Computed values

wurtzite ZnO (P63mc), density: 18, kelvin: 300, masses: electron 0.2 hole 2.94 | py-sc-fermi | log10 valence-band hole density (cm⁻³, T = 300 K): 12.7